First-principles data

Q: What does HSE03 give for the (001) surface of orthorhombic scandium platinum germanide (ScPtGe) (space group No. 62) (14.8 Å slab)?
A: The workfunction is 3.5 eV.